TiFeSi (P-62m), (120) surface
functional: r²SCAN
E_surf: 2.47 J/m²

C15 TaV2(211) surface (Fd-3m)
functional: r²SCAN
E_surf: 2.97 J/m²

Ca3RuO6 (P21/c), (001) surface
functional: r²SCAN
E_surf: 1.01 J/m²

ZrPdSn(111) surface (F-43m)
functional: r²SCAN
E_surf: 1.73 J/m²

ZrZn2Sn (P4/mmm), (110) surface
functional: r²SCAN
E_surf: 1.11 J/m²

BeGeN2(210) surface (Pna21)
functional: r²SCAN+rVV10
remark: may be polar
E_surf: 2.57 J/m²

FeNi5(310) surface (C2/m)
functional: r²SCAN
E_surf: 2.16 J/m²

TiRe2(001) surface (I4/mmm)
functional: r²SCAN
E_surf: 3.55 J/m²

MgCdTe2(001) surface (P-4m2)
functional: r²SCAN
E_surf: 0.37 J/m²

Heusler TmPd2Sn(331) surface
functional: r²SCAN+rVV10
E_surf: 1.52 J/m²

RaBiO2Br(010) surface (Cmcm)
functional: r²SCAN+rVV10
E_surf: 0.43 J/m²

Ta2O3(TeO3)2(001) surface (P21/c)
functional: r²SCAN
E_surf: 0.86 J/m²

Mn3(AsO4)2(10-2) surface (P21/c)
functional: r²SCAN+U
E_surf: 0.55 J/m²

C6O3N6(010) surface (P21)
functional: r²SCAN+D4
E_surf: 0.14 J/m²

CdSiSb2(211) surface (I-42d)
functional: r²SCAN+rVV10
E_surf: 0.70 J/m²

YAlO3 perovskite(100) surface
functional: r²SCAN
E_surf: 1.68 J/m²

MnFe6Al3(010) surface (P21/m)
functional: r²SCAN
E_surf: 2.04 J/m²

Y2OsGa3(11-20) surface (P63/mmc)
functional: r²SCAN
E_surf: 1.39 J/m²

V3Ru4Si(11-20) surface (R-3m)
functional: r²SCAN
E_surf: 2.52 J/m²

stannite-type Cu2HgSiTe4(101) surface
functional: r²SCAN+rVV10
E_surf: 0.49 J/m²

Ca2As (I4/mmm), (100) surface
functional: r²SCAN
E_surf: 0.69 J/m²

YVFe11(110) surface (Imm2)
functional: r²SCAN
E_surf: 2.24 J/m²

Zn3Te2Se(010) surface (Cc)
functional: r²SCAN+rVV10
E_surf: 0.46 J/m²

Sr4Ni3O9(10-10) surface (P321)
functional: r²SCAN
E_surf: 1.23 J/m²